Relaxed structures from a DFT study of Ge on Si's site at the Frank partial of vacancy type in Si (Fd-3m)

They can include metastable forms and reference structures, such as a clean host or a free molecule. Learned potentials proposed many of the starting structures, and made any amorphous part.

The defect in the dipole's cell (GeSi615), relaxed in r2SCAN:
616
Lattice="21.269 -20.057 -2.2998 19.0102 20.057 1.6686 0 0 15.3992" pbc="T T T"
Si 31.864 -7.047 -0.557
Si 34.042 -6.044 -0.589
Si 34.054 -3.649 -0.615
Si 29.591 -3.132 -0.611
Si 36.289 -2.787 -0.623
Si 23.002 -13.381 -0.362
Si 23.031 -11.029 -0.366
Si 29.717 -10.59 -0.447
Si 25.259 -10.154 -0.395
Si 25.291 -7.795 -0.395
Si 20.735 -7.298 -0.357
Si 27.482 -6.788 -0.435
Si 20.726 -4.991 -0.352
Si 27.51 -4.41 -0.421
Si 22.926 -4.213 -0.361
Si 18.588 -1.136 -0.365
Si 18.445 -17.276 -0.34
Si 20.718 -16.522 -0.347
Si 20.746 -14.172 -0.341
Si 16.188 -13.324 -0.303
Si 16.201 -10.962 -0.295
Si 18.482 -10.342 -0.329
Si 18.496 -8.023 -0.336
Si 14.018 -6.885 -0.294
Si 14.034 -4.551 -0.329
Si 16.338 -4.171 -0.344
Si 22.742 -1.934 -0.292
Si 11.761 -9.72 -0.196
Si 11.729 -7.332 -0.164
Si 24.848 -1.113 -0.219
Si 7.361 -6.057 -0.085
Si 24.82 1.152 -0.121
Si 7.395 -3.638 -0.043
Si 9.663 -2.888 -0.048
Si 2.825 -0.381 0.042
Si 27.092 1.399 0.007
Si 7.314 0.44 0.13
Si 9.549 -0.348 0.241
Si 30.752 0.36 1.079
Si 32.984 -0.425 1.188
Si 30.739 -3.881 1.318
Si 32.921 -2.862 1.307
Si 13.175 -1.369 1.277
Si 39.71 -0.379 1.303
Si 37.464 0.396 1.278
Si 30.724 -6.313 1.369
Si 15.452 -1.138 1.435
Si 30.624 2.9 1.369
Si 32.892 3.652 1.364
Si 32.924 6.071 1.406
Si 26.373 -13.251 1.537
Si 26.4 -10.874 1.525
Si 28.58 -9.872 1.484
Si 28.617 -7.482 1.478
Si 24.122 -7.137 1.538
Si 26.307 -3.866 1.529
Si 15.426 1.127 1.531
Si 28.555 7.346 1.485
Si 28.524 9.734 1.517
Si 21.867 -17.286 1.575
Si 24.125 -16.486 1.568
Si 17.323 -14.125 1.613
Si 24.146 -14.123 1.56
Si 19.6 -13.422 1.588
Si 19.625 -11.084 1.59
Si 21.879 -10.315 1.564
Si 15.11 -10.099 1.638
Si 21.896 -7.983 1.563
Si 15.106 -7.754 1.626
Si 17.395 -7.244 1.592
Si 17.415 -4.946 1.582
Si 24.118 -4.811 1.554
Si 19.633 -4.227 1.577
Si 12.965 -3.658 1.594
Si 19.601 -1.921 1.57
Si 21.743 -1.148 1.633
Si 17.533 1.95 1.607
Si 26.248 4.565 1.649
Si 26.266 6.899 1.614
Si 21.802 10.357 1.65
Si 24.084 10.977 1.615
Si 24.097 13.339 1.624
Si 12.837 -10.652 1.711
Si 26.03 -1.589 1.716
Si 21.693 1.152 1.684
Si 17.356 4.229 1.68
Si 23.943 4.187 1.663
Si 12.774 4.424 1.739
Si 19.556 5.006 1.671
Si 19.548 7.312 1.676
Si 14.993 7.81 1.714
Si 21.787 8.038 1.656
Si 15.026 10.169 1.715
Si 17.254 11.044 1.686
Si 17.284 13.396 1.682
Si 19.54 14.187 1.662
Si 19.569 16.537 1.668
Si 21.842 17.292 1.66
Si 8.415 -7.002 1.823
Si 10.659 -6.374 1.786
Si 10.662 -3.954 1.835
Si 23.835 1.918 1.789
Si 12.803 6.803 1.753
Si 10.568 10.605 1.767
Si 3.981 -3.553 1.91
Si 6.251 -2.803 1.899
Si 3.999 2.802 1.943
Si 10.693 3.148 1.932
Si 6.233 3.664 1.935
Si 6.244 6.059 1.909
Si 8.421 7.061 1.877
Si 6.199 -0.389 2.029
Ge 27.685 0.134 2.018
Si 3.963 0.408 1.979
Si 10.566 0.682 2.222
Si 29.762 -0.676 2.954
Si 12.602 -0.12 3.144
Si 34.091 0.404 3.142
Si 34.054 -3.649 3.236
Si 29.599 -3.136 3.24
Si 36.288 -2.787 3.227
Si 36.327 -0.393 3.192
Si 31.864 -7.046 3.293
Si 34.042 -6.044 3.261
Si 34.036 2.818 3.272
Si 36.306 3.568 3.261
Si 29.623 3.966 3.335
Si 31.869 7.016 3.347
Si 29.717 -10.59 3.402
Si 27.483 -6.786 3.416
Si 27.512 -4.407 3.43
Si 16.447 -1.902 3.381
Si 29.626 6.386 3.385
Si 18.445 -17.276 3.511
Si 20.718 -16.522 3.503
Si 20.746 -14.172 3.509
Si 23.002 -13.381 3.488
Si 16.188 -13.324 3.547
Si 23.031 -11.029 3.484
Si 18.482 -10.342 3.52
Si 25.26 -10.154 3.455
Si 18.496 -8.023 3.514
Si 25.292 -7.794 3.455
Si 20.735 -7.298 3.493
Si 20.726 -4.991 3.498
Si 14.034 -4.551 3.521
Si 16.339 -4.171 3.506
Si 22.926 -4.213 3.49
Si 18.588 -1.136 3.485
Si 18.537 1.164 3.536
Si 14.218 1.584 3.451
Si 25.177 7.769 3.545
Si 25.174 10.114 3.532
Si 27.448 10.666 3.46
Si 16.201 -10.962 3.555
Si 14.018 -6.885 3.556
Si 22.74 -1.934 3.565
Si 24.847 -1.114 3.642
Si 20.678 1.936 3.599
Si 27.318 3.678 3.579
Si 13.972 3.87 3.639
Si 20.649 4.242 3.592
Si 16.161 4.821 3.615
Si 22.867 4.961 3.587
Si 16.159 7.149 3.631
Si 22.888 7.259 3.578
Si 18.386 7.996 3.606
Si 18.405 10.328 3.606
Si 13.885 10.889 3.645
Si 20.659 11.098 3.58
Si 13.912 13.266 3.633
Si 20.686 13.437 3.582
Si 16.14 14.138 3.61
Si 22.963 14.14 3.557
Si 16.162 16.502 3.602
Si 18.42 17.301 3.595
Si 11.761 -9.72 3.654
Si 11.729 -7.332 3.685
Si 24.822 1.152 3.739
Si 11.668 7.498 3.691
Si 11.705 9.888 3.686
Si 7.361 -6.057 3.765
Si 7.394 -3.638 3.806
Si 9.663 -2.888 3.802
Si 9.562 6.328 3.8
Si 2.825 -0.381 3.892
Si 0.578 0.394 3.868
Si 27.093 1.398 3.92
Si 7.368 2.877 3.863
Si 9.549 3.896 3.851
Si 7.314 0.44 3.979
Si 9.549 -0.348 4.09
Si 30.747 0.363 4.938
Si 32.979 -0.425 5.044
Si 13.174 -1.369 5.127
Si 37.464 0.396 5.129
Si 30.724 -6.315 5.22
Si 30.74 -3.883 5.171
Si 32.92 -2.863 5.158
Si 39.71 -0.379 5.153
Si 30.624 2.903 5.219
Si 32.892 3.653 5.214
Si 28.58 -9.873 5.334
Si 28.617 -7.483 5.328
Si 15.451 -1.138 5.284
Si 32.924 6.071 5.256
Si 28.555 7.346 5.335
Si 21.868 -17.286 5.425
Si 24.125 -16.486 5.418
Si 24.146 -14.123 5.41
Si 19.6 -13.422 5.438
Si 26.374 -13.251 5.386
Si 19.626 -11.083 5.44
Si 26.401 -10.874 5.374
Si 21.88 -10.313 5.414
Si 21.898 -7.981 5.413
Si 17.395 -7.244 5.442
Si 24.125 -7.133 5.388
Si 17.415 -4.946 5.432
Si 24.122 -4.806 5.404
Si 19.632 -4.227 5.427
Si 26.311 -3.855 5.38
Si 12.965 -3.658 5.444
Si 19.597 -1.921 5.421
Si 15.425 1.127 5.381
Si 28.524 9.734 5.367
Si 17.323 -14.125 5.463
Si 15.11 -10.099 5.488
Si 15.106 -7.754 5.475
Si 21.737 -1.148 5.485
Si 21.685 1.151 5.536
Si 17.533 1.95 5.457
Si 17.356 4.229 5.53
Si 23.943 4.186 5.513
Si 26.248 4.57 5.501
Si 19.556 5.006 5.521
Si 26.265 6.903 5.466
Si 19.548 7.312 5.526
Si 21.787 8.038 5.506
Si 21.802 10.357 5.5
Si 17.254 11.044 5.535
Si 24.084 10.977 5.465
Si 24.097 13.339 5.474
Si 17.284 13.396 5.532
Si 19.54 14.187 5.512
Si 19.569 16.537 5.518
Si 21.842 17.292 5.51
Si 12.837 -10.652 5.561
Si 10.659 -6.373 5.636
Si 26.064 -1.569 5.566
Si 23.825 1.917 5.641
Si 12.774 4.425 5.589
Si 12.803 6.803 5.603
Si 14.993 7.81 5.564
Si 15.025 10.169 5.564
Si 10.568 10.605 5.617
Si 8.415 -7.002 5.673
Si 10.662 -3.954 5.685
Si 6.251 -2.803 5.748
Si 8.421 7.061 5.727
Si 3.981 -3.553 5.76
Si 3.963 0.408 5.829
Si 3.999 2.803 5.793
Si 10.693 3.149 5.782
Si 6.234 3.664 5.784
Si 6.244 6.059 5.759
Si 6.199 -0.389 5.878
Si 27.681 0.133 5.881
Si 10.565 0.682 6.072
Si 29.721 -0.666 6.799
Si 36.327 -0.393 7.043
Si 12.602 -0.12 6.994
Si 34.092 0.404 6.994
Si 31.865 -7.047 7.144
Si 34.042 -6.044 7.111
Si 34.054 -3.649 7.087
Si 29.593 -3.134 7.087
Si 36.288 -2.787 7.078
Si 34.036 2.818 7.122
Si 36.306 3.568 7.111
Si 16.445 -1.902 7.231
Si 29.623 3.968 7.185
Si 29.626 6.388 7.234
Si 31.869 7.016 7.197
Si 23.002 -13.381 7.338
Si 23.031 -11.028 7.334
Si 29.717 -10.59 7.252
Si 25.26 -10.154 7.305
Si 25.292 -7.794 7.305
Si 20.736 -7.297 7.343
Si 27.482 -6.787 7.266
Si 20.726 -4.991 7.348
Si 27.511 -4.409 7.28
Si 22.927 -4.213 7.339
Si 18.586 -1.136 7.337
Si 14.217 1.584 7.301
Si 27.448 10.666 7.309
Si 18.445 -17.276 7.36
Si 20.718 -16.522 7.353
Si 20.746 -14.171 7.358
Si 16.188 -13.324 7.396
Si 16.201 -10.962 7.405
Si 18.482 -10.342 7.37
Si 18.497 -8.023 7.363
Si 14.018 -6.885 7.406
Si 14.033 -4.551 7.371
Si 16.338 -4.172 7.356
Si 22.747 -1.934 7.411
Si 18.534 1.164 7.387
Si 27.318 3.672 7.425
Si 20.648 4.242 7.442
Si 22.866 4.961 7.437
Si 22.888 7.259 7.428
Si 25.176 7.771 7.395
Si 25.174 10.115 7.383
Si 20.659 11.098 7.43
Si 20.686 13.437 7.432
Si 22.963 14.14 7.407
Si 18.42 17.301 7.445
Si 11.761 -9.72 7.503
Si 11.729 -7.332 7.535
Si 24.855 -1.112 7.485
Si 20.675 1.937 7.451
Si 13.972 3.87 7.489
Si 16.161 4.822 7.464
Si 16.159 7.149 7.481
Si 11.668 7.498 7.541
Si 18.386 7.996 7.456
Si 11.705 9.888 7.536
Si 18.405 10.328 7.456
Si 13.885 10.889 7.495
Si 13.912 13.266 7.483
Si 16.14 14.138 7.46
Si 16.162 16.501 7.452
Si 7.361 -6.057 7.614
Si 24.827 1.153 7.584
Si 7.394 -3.638 7.656
Si 9.663 -2.888 7.652
Si 2.825 -0.381 7.742
Si 0.579 0.394 7.718
Si 27.105 1.384 7.745
Si 7.368 2.877 7.713
Si 9.549 3.896 7.7
Si 9.562 6.328 7.65
Si 7.314 0.44 7.829
Si 9.549 -0.348 7.94
Si 30.737 0.362 8.781
Si 32.972 -0.425 8.891
Si 30.736 -3.881 9.02
Si 32.918 -2.862 9.007
Si 13.172 -1.369 8.977
Si 39.71 -0.379 9.003
Si 37.464 0.396 8.979
Si 30.723 -6.313 9.069
Si 15.449 -1.138 9.134
Si 30.622 2.902 9.068
Si 32.891 3.652 9.064
Si 32.924 6.071 9.105
Si 26.374 -13.251 9.236
Si 26.401 -10.874 9.224
Si 28.58 -9.873 9.184
Si 28.617 -7.482 9.178
Si 24.125 -7.133 9.238
Si 26.311 -3.855 9.229
Si 15.423 1.127 9.231
Si 28.555 7.346 9.184
Si 28.523 9.735 9.216
Si 21.868 -17.285 9.275
Si 24.125 -16.486 9.268
Si 17.323 -14.125 9.313
Si 24.146 -14.123 9.26
Si 19.6 -13.422 9.288
Si 19.626 -11.083 9.29
Si 21.88 -10.313 9.264
Si 15.11 -10.099 9.338
Si 21.898 -7.981 9.263
Si 15.106 -7.754 9.325
Si 17.395 -7.244 9.291
Si 17.415 -4.946 9.281
Si 24.122 -4.806 9.253
Si 19.633 -4.227 9.276
Si 12.964 -3.658 9.294
Si 19.601 -1.921 9.269
Si 21.742 -1.149 9.332
Si 17.53 1.95 9.307
Si 26.249 4.566 9.348
Si 26.266 6.9 9.313
Si 21.802 10.357 9.349
Si 24.083 10.978 9.315
Si 24.097 13.34 9.324
Si 12.837 -10.651 9.41
Si 26.064 -1.569 9.415
Si 21.69 1.151 9.383
Si 17.355 4.229 9.38
Si 23.943 4.186 9.362
Si 12.774 4.424 9.439
Si 19.555 5.007 9.37
Si 19.547 7.313 9.376
Si 14.993 7.81 9.414
Si 21.786 8.039 9.356
Si 15.025 10.169 9.414
Si 17.254 11.044 9.385
Si 17.284 13.396 9.381
Si 19.54 14.187 9.361
Si 19.569 16.537 9.368
Si 21.842 17.292 9.36
Si 8.415 -7.002 9.523
Si 10.659 -6.374 9.485
Si 10.661 -3.954 9.535
Si 23.832 1.917 9.487
Si 12.803 6.803 9.453
Si 10.568 10.604 9.467
Si 3.981 -3.553 9.61
Si 6.251 -2.803 9.598
Si 3.999 2.802 9.643
Si 10.693 3.148 9.632
Si 6.234 3.664 9.634
Si 6.244 6.059 9.609
Si 8.421 7.061 9.577
Si 6.199 -0.389 9.728
Si 27.681 0.133 9.723
Si 3.963 0.408 9.679
Si 10.565 0.682 9.922
Si 29.719 -0.666 10.648
Si 12.601 -0.12 10.845
Si 34.088 0.404 10.841
Si 34.052 -3.649 10.936
Si 29.591 -3.133 10.938
Si 36.287 -2.787 10.927
Si 36.325 -0.393 10.891
Si 31.864 -7.046 10.993
Si 34.042 -6.044 10.961
Si 34.035 2.818 10.972
Si 36.305 3.568 10.96
Si 29.622 3.968 11.035
Si 31.869 7.017 11.047
Si 29.718 -10.59 11.102
Si 27.482 -6.787 11.116
Si 27.51 -4.409 11.13
Si 16.445 -1.902 11.079
Si 29.626 6.388 11.084
Si 18.445 -17.276 11.21
Si 20.718 -16.522 11.202
Si 20.746 -14.171 11.208
Si 23.002 -13.381 11.188
Si 16.188 -13.324 11.246
Si 23.031 -11.028 11.184
Si 18.482 -10.342 11.22
Si 25.26 -10.154 11.155
Si 18.497 -8.023 11.213
Si 25.291 -7.794 11.155
Si 20.736 -7.297 11.192
Si 20.726 -4.991 11.198
Si 14.033 -4.551 11.22
Si 16.338 -4.171 11.205
Si 22.926 -4.213 11.188
Si 18.587 -1.136 11.183
Si 18.535 1.164 11.235
Si 14.217 1.584 11.152
Si 25.177 7.771 11.243
Si 25.174 10.115 11.231
Si 27.448 10.666 11.159
Si 16.201 -10.962 11.254
Si 14.018 -6.885 11.256
Si 22.747 -1.935 11.261
Si 24.855 -1.113 11.335
Si 20.676 1.936 11.297
Si 27.318 3.672 11.274
Si 13.972 3.87 11.339
Si 20.648 4.242 11.291
Si 16.161 4.822 11.315
Si 22.866 4.961 11.287
Si 16.159 7.149 11.331
Si 22.888 7.259 11.277
Si 18.386 7.996 11.306
Si 18.405 10.328 11.306
Si 13.885 10.889 11.345
Si 20.659 11.098 11.28
Si 13.912 13.266 11.333
Si 20.686 13.437 11.282
Si 16.14 14.138 11.31
Si 22.963 14.14 11.257
Si 16.162 16.501 11.302
Si 18.42 17.301 11.295
Si 11.761 -9.72 11.353
Si 11.729 -7.332 11.385
Si 24.828 1.152 11.432
Si 11.668 7.497 11.391
Si 11.705 9.887 11.386
Si 7.361 -6.057 11.464
Si 7.395 -3.638 11.506
Si 9.663 -2.888 11.501
Si 9.562 6.328 11.5
Si 2.825 -0.381 11.591
Si 0.58 0.394 11.567
Si 27.107 1.383 11.587
Si 7.368 2.877 11.562
Si 9.549 3.896 11.55
Si 7.314 0.44 11.679
Si 9.549 -0.348 11.79
Si 30.737 0.362 12.63
Si 32.973 -0.425 12.74
Si 13.174 -1.369 12.827
Si 37.466 0.396 12.827
Si 30.723 -6.312 12.919
Si 30.736 -3.88 12.87
Si 32.917 -2.862 12.857
Si 39.711 -0.379 12.852
Si 30.622 2.902 12.918
Si 32.891 3.652 12.914
Si 28.58 -9.873 13.033
Si 28.617 -7.483 13.028
Si 15.451 -1.138 12.984
Si 32.924 6.071 12.955
Si 28.555 7.346 13.034
Si 21.867 -17.286 13.124
Si 24.125 -16.486 13.118
Si 24.146 -14.123 13.11
Si 19.6 -13.422 13.138
Si 26.374 -13.251 13.086
Si 19.626 -11.083 13.14
Si 26.401 -10.874 13.074
Si 21.88 -10.313 13.113
Si 21.898 -7.981 13.113
Si 17.395 -7.244 13.141
Si 24.124 -7.133 13.088
Si 17.415 -4.946 13.131
Si 24.121 -4.806 13.103
Si 19.632 -4.227 13.126
Si 26.31 -3.855 13.079
Si 12.965 -3.658 13.144
Si 19.598 -1.921 13.117
Si 15.426 1.127 13.081
Si 28.524 9.735 13.066
Si 17.323 -14.125 13.162
Si 15.11 -10.098 13.187
Si 15.106 -7.754 13.175
Si 21.738 -1.149 13.179
Si 21.686 1.151 13.23
Si 17.533 1.95 13.157
Si 17.356 4.228 13.229
Si 23.944 4.186 13.212
Si 26.248 4.57 13.194
Si 19.556 5.006 13.22
Si 26.265 6.903 13.161
Si 19.548 7.312 13.226
Si 21.787 8.038 13.206
Si 21.802 10.357 13.199
Si 17.254 11.044 13.235
Si 24.084 10.977 13.165
Si 24.097 13.339 13.174
Si 17.284 13.396 13.231
Si 19.54 14.187 13.211
Si 19.569 16.537 13.217
Si 21.842 17.292 13.21
Si 12.837 -10.651 13.26
Si 10.659 -6.374 13.335
Si 26.064 -1.569 13.264
Si 23.827 1.916 13.333
Si 12.774 4.424 13.289
Si 12.803 6.803 13.303
Si 14.993 7.81 13.264
Si 15.026 10.169 13.264
Si 10.568 10.605 13.317
Si 8.415 -7.003 13.373
Si 10.662 -3.954 13.385
Si 6.251 -2.803 13.448
Si 8.422 7.061 13.426
Si 3.981 -3.553 13.459
Si 3.963 0.408 13.529
Si 3.999 2.802 13.493
Si 10.693 3.148 13.482
Si 6.234 3.664 13.484
Si 6.244 6.059 13.458
Si 6.199 -0.389 13.578
Si 27.684 0.132 13.564
Si 10.566 0.682 13.772
Si 29.72 -0.665 14.5
Si 36.329 -0.393 14.739
Si 12.602 -0.12 14.694
Si 34.094 0.405 14.688
Si 34.036 2.818 14.821
Si 36.306 3.568 14.81
Si 16.447 -1.902 14.93
Si 29.624 3.968 14.886
Si 29.627 6.388 14.934
Si 31.87 7.017 14.897
Si 14.218 1.584 15.001
Si 27.448 10.666 15.009
Si 18.538 1.164 15.086
Si 20.68 1.936 15.149
Si 27.318 3.684 15.12
Si 20.649 4.242 15.142
Si 22.867 4.961 15.136
Si 22.888 7.259 15.127
Si 25.177 7.769 15.094
Si 25.174 10.113 15.082
Si 20.659 11.098 15.129
Si 20.686 13.437 15.131
Si 22.963 14.14 15.107
Si 18.42 17.301 15.145
Si 13.973 3.87 15.189
Si 16.161 4.821 15.164
Si 16.159 7.149 15.181
Si 11.668 7.498 15.24
Si 18.386 7.996 15.156
Si 11.705 9.888 15.235
Si 18.405 10.328 15.155
Si 13.885 10.889 15.194
Si 13.912 13.266 15.183
Si 16.14 14.138 15.159
Si 16.163 16.501 15.151
Si 0.578 0.394 15.417
Si 7.368 2.877 15.412
Si 9.549 3.896 15.4
Si 9.562 6.328 15.35
